First-principles data

ωB97M-V//r²SCAN+rVV10 predicts that the reaction Zn* + 2 F* + 2 CH3OH(g) → Zn vacancy + Zn(OCH3)2(g) + 2 HF(g) at a top Zn atom (originally bonded to 5 F) on (110) surface of ZnF₂ (1.65 nm² cell) (remark: r2SCAN+rVV10 missed its lab check on which materials etch) has a net reaction energy per atom removed of 4.67 eV.
ωB97M-V//r²SCAN+rVV10 predicts that the reaction Zn* + 2 F* + 2 HCOOH(g) → Zn vacancy + Zn(HCOO)2(g) + 2 HF(g) at a top Zn atom (originally bonded to 4 F and 1 O) on fluorinated wurtzite ZnO(10-10), with 11.9 F per nm² (1.34 nm² cell) (remark: r2SCAN+rVV10 missed its lab check on which materials etch; the surface is metastable, as it has a lower form) has a net reaction energy per atom removed of 2.17 eV.
r²SCAN+rVV10 predicts that the reaction Zr* + 4 F* + 2 Zn(C2H5)2(g) → Zr vacancy + ZrF2(C2H5)2(g) + 2 ZnF(C2H5)(g) at a top Zr atom (originally bonded to 6 F) on β-ZrF4(-111) (1.80 nm² cell) (remark: this method missed its lab check on which materials etch) has a net reaction energy per atom removed of 5.08 eV.
ωB97M-V//r²SCAN+rVV10 gives the etch reaction LiF(s) + HBr(g) → LiBr(g) + HF(g) of LiF (bulk) (space group Fm-3m) (remark: only r2SCAN+rVV10 has a lab check's verdict) a net reaction energy per atom removed of 2.43 eV.